DFT results

DFT-r2SCAN run on orthorhombic BiCuO2 (space group No. 71) (remark: elastically unstable) finished: stiffness matrix element C44 = 11.9 GPa, stiffness matrix element C55 = -1.4 GPa, stiffness matrix element C66 = 25.7 GPa
DFT-r2SCAN run on hexagonal CaZr3N4 (space group No. 194) finished: real part ε1 of the complex permittivity for 633 nm light = -6.3, imaginary relative permittivity (2nk) at 633 nm = 2.5
DFT-r2SCAN run on tetragonal Ag2AlBO4 (space group No. 82) finished: stiffness matrix element C16 = -4.0 GPa
DFT-HSE06 run on tetragonal yttrium oxytelluride (Y2O2Te) (space group No. 139) finished: calculated direct band gap = 3.03 eV, calculated E_gap with SO coupling = 1.63 eV, calculated SOC-corrected minimum direct gap = 2.76 eV